First-principles data

Calculations on orthorhombic Cu$_{2}$PbS$_{2}$Te (space group Imm2, No. 44) (pressure: 1.5 GPa) with PBEsol+DMFT yield a theoretical E$_{gap}$ of 0.00 eV.